[r2SCAN+rVV10] orthorhombic RbNaHg2Cl6 (rubidium sodium mercury chloride) (Pmn21, no. 31): net magnetic moment μ = 0.00 μ_B/atom